Calculations on NaCrSeS (R3m) with r2SCAN yield a distance to the convex hull of 7 meV/atom, an E$_{coh}$ per atom of 3.69 eV atom⁻¹ and a volumetric mass density of 4.01 g/cc.

Calculations on CuF$_{6}$Sb (P$\bar{3}$1c) with HSE06 yield a calculated E$_{g}$ of 0.86 eV.

With r2SCAN, we obtain for BaCa$_{2}$LaNi (P4/mmm) an imaginary part of the interband dielectric function at 0.5 eV of 48, an imaginary part of the interband dielectric function at 0.75 eV of 32, an imaginary part of the interband dielectric function at 1 eV of 26, an imaginary part of the interband dielectric function at 1.25 eV of 21, an imaginary part of the interband dielectric function at 1.5 eV of 17 and an imaginary part of the interband dielectric function at 2 eV of 15.

With r2SCAN+rVV10, we obtain for CsI$_{3}$NaRb (P2$_{1}$/m) a calculated smallest valence-to-conduction band separation at the same k-point of 4.01 eV and a calculated band-gap energy (incl. SOC) of 3.80 eV.